Simulation summary

When the gas-phase ion-pair formation e⁻ + Si(tBu)F3 → Si(tBu)F2⁺ + F⁻ + e⁻ is calculated with CCSD(T)//ωB97X-D3(BJ) (remark: not checked against measurements), the reaction threshold energy from thermochemistry at 0 K is 11.03 eV.
We ran ωB97M-V//ωB97X-D3(BJ) on the gas-phase dissociative electron attachment e⁻ + Nb(SiMe3)F4 → Nb(SiMe3)F3 + F⁻ (remark: not checked against measurements) and found that its reaction threshold energy from thermochemistry at 0 K is 2.01 eV.